Calculated properties

Q: What does r²SCAN give for a (100) slab of La2Y3Si4 (P21/c) (outermost layer Si, subsurface La)?
A: The surface energy σ is 1.05 J/m2.

Task: estimate the r²SCAN result for a (001) slab of sodium orthothioborate (Na3BS3) (C2/c) (outermost layer a half layer of Na, subsurface BS3).
Answer: surface energy σ 0.36 J/m2

Q: What does r²SCAN give for the (100) surface of HoZn3 (Pnma) (ending in Zn over Zn)?
A: The surface energy σ is 1.46 J/m2.

Q: What does r²SCAN give for a (001) slab of MgAu5Ga (P4/mmm) (outermost layer a half layer of Ga, subsurface 2 Au)?
A: The surface energy σ is 0.84 J/m2.

Task: estimate the r²SCAN result for a (001) slab of Rh5Al6 (Immm) (outermost layer Rh, subsurface RhAl2).
Answer: surface energy σ 1.83 J/m2

Task: estimate the r²SCAN result for a (10-10) slab of magnetoplumbite-type strontium hexaaluminate (outermost layer Sr (out of SrAl6O2), subsurface O, a half layer of O, Al6O2 (out of SrAl6O2) and 2 O).
Answer: surface energy σ 2.03 J/m2

Q: What does r²SCAN give for the (100) surface of LiAlSiO4·H2O (Pna21) (ending in O over H2O)?
A: The surface energy σ is 0.52 J/m2.

Q: What does r²SCAN+rVV10 give for a (10-1) slab of BaSrTiSe4 (P21/m) (outermost layer Sr, subsurface Se)?
A: The surface energy σ is 0.40 J/m2.

Q: What does r²SCAN give for a (11-1) slab of magnesium metavanadate (MgV2O6) (C2/c) (outermost layer O, subsurface V)?
A: The surface energy σ is 0.56 J/m2.

Q: What does r²SCAN+U give for the (01-12) surface of CeSc3(BO3)4 (R32) (ending in half a plane of O over ScB, half a plane of O and O)?
A: The surface energy σ is 1.15 J/m2.

Task: estimate the r²SCAN result for a (110) slab of CoPd2Se2 (Ibam) (outermost layer a half layer of Pd, subsurface Se).
Answer: surface energy σ 0.83 J/m2

Q: What does r²SCAN+rVV10 give for a (100) slab of SnSiS3 (P21/c) (outermost layer a half layer of S, subsurface Si)?
A: The surface energy σ is 0.16 J/m2.